Calculated properties

Task: estimate the r2SCAN+rVV10 shifted to the HSE06 gap result for tetragonal Tl$_{4}$HgBr$_{6}$ (P4/mnc, tetragonal).
Answer: refractive index at long wavelengths 2.29, electronic permittivity 5.23, refractive index at 589 nm 2.41, birefringence at long wavelengths 0.070, birefringence at 589 nm 0.083 and onset of direct absorption at 1 per μm 3.03 eV

Q: What does r2SCAN shifted to the HSE06 gap give for triclinic RbSb$_{2}$(PO$_{4}$)(SO$_{4}$)$_{2}$ (P-1, triclinic)?
A: The refractive index at long wavelengths is 1.75, the electronic permittivity is 3.05, the refractive index at 589 nm is 1.77, the birefringence at long wavelengths is 0.075, the birefringence at 589 nm is 0.082 and the Abbe number is 40.